Computed values

[DFT (r2SCAN)] NiAuSe₂ (space group P2₁/m): states at Fermi level with spin-orbit coupling = 0.32 per eV per atom